Simulation summary

| Formula | Symmetry | Method | m*<sub>cond</sub> (p = 10²¹ cm⁻³, T = 600 K) [mₑ] | Thermoelectric power for 10²¹ holes/cm³ at 600 K assuming a constant relaxation time [uV/K] | n-type PF_best/PF_worst at 600 K and the optimal doping for the best axis | Ratio of the maximum p-type power factor along the best axis to the worst-axis power factor at the same carrier concentration and 600 K | Complexity factor N<sub>v</sub>*K* for n-type doping of 10²¹ carriers/cm³ at 600 K | Fermi surface complexity factor at a hole concentration of 10²¹ cm⁻³ and 600 K |
|---|---|---|---|---|---|---|---|---|
| pyrite-type platinum diarsenide | - | Boltzmann transport at a constant relaxation time (r²SCAN's bands fitted to HSE06's, with spin-orbit coupling) | 0.30 | 89 | 1.0 | 1.0 | 5.1 | 11.7 |
| iron diarsenide (FeAs<sub>2</sub>) | Pnnm | Boltzmann transport at a constant relaxation time (r²SCAN's bands fitted to HSE06's, with spin-orbit coupling) | 0.77 | 121 | 5.6 | 1.7 | 2.8 | 5.1 |
| cuprous oxide (Cu<sub>2</sub>O) | Pn-3m | Boltzmann transport at a constant relaxation time (r²SCAN's bands fitted to HSE06's, with spin-orbit coupling) | 2.43 | 178 | 1.0 | 1.0 | 1.2 | 2.1 |